DFT results

1. Ni2SnSb (P-6m2), (0001) plane strained biaxially by -1.2%: LAK density of states within about 0.2 eV of the Fermi energy 0.493 states/eV per atom, mean carrier speed at the Fermi energy 6.484 10⁵ m/s, strain energy E_s 2.819 meV per atom, mean in-plane stress (negative in compression) -2.069 GPa
2. Ba2Au2Zn (Immm), cell parameters taken from Ba2Rh2Zn: WC density of states within about 0.2 eV of the Fermi energy 0.533 states/eV per atom